DFT results

Crystal	Space group	System	Functional	Remark	Result
monoclinic PdOF$_3$	C2/m, no. 12	-	rVV10	-	mean density of states in a window of roughly ±0.2 eV centred on E$_F$ 0.883 states/eV per atom
CsSnI2Br	Pmmm	-	optB88-vdW	without LO-TO splitting	highest Γ-point phonon frequency 111 1/cm
orthorhombic Fe$_3$Ga$_2$Si$_4$	Cmcm, no. 63	-	PET-OMat-S (machine-learned potential)	-	ΔE$_f$ -0.32 eV per atom
orthorhombic CoPt$_2$Cu$_2$Al	Fmm2, no. 42	pressure: 3 GPa	PET-OMat-S (machine-learned potential)	-	V/N 13.7 A^3/atom
trigonal Zr$_4$S$_2$Se$_5$Te	P3m1, no. 156	-	rev-vdW-DF2	-	ΔE$_f$ -1.39 eV per atom
Fe4CuAl5	P4/mmm	-	PBEsol+DMFT	-	calculated E$_g$ 0.00 eV
tetragonal BaPbO$_2$	P4/mmm, no. 123	-	HSE06	-	K$_0$ 86 GPa
Ca2IrNi3P4	P-4m2	at 4 GPa	PBEsol	-	V/N 14.0 A^3/atom
trigonal Ni$_2$Ga$_2$Se$_5$	P$\bar{3}$m1, no. 164	-	LDA	-	ΔE$_f$ -0.40 eV per atom
PuSi3	Pm-3m	-	HISS	not the ground state; doubtful	K$_0$ 101 GPa
trigonal Zr$_6$PdSn	P3, no. 143	-	r2SCAN	-	ΔE$_f$ -0.39 eV per atom
tetragonal NbRu$_2$Ag	P4/mmm, no. 123	-	PET-OMat-S (machine-learned potential)	-	lowest zone-center optical phonon frequency (negative if imaginary) 80.08 1/cm
Pd3Al	Pm-3m	-	PET-MAD-S 1.6 (machine-learned potential)	-	K$_0$ 159 GPa
trigonal ScHf$_3$C$_2$Te$_2$	P3m1, no. 156	-	LDA	-	mean density of states in a window of roughly ±0.4 eV centred on E$_F$ 0.334 states/eV per atom
tetragonal Fe$_5$Pt$_4$Mn	P4/mmm, no. 123	-	PET-OMat-S (machine-learned potential)	-	V/N 13.4 A^3/atom
hexagonal Cs$_4$K$_2$SbP	P$\bar{6}$m2, no. 187	under uniaxial strain of +1% in the [0001] direction	HSE06	-	effective mass of electrons 0.20 m_0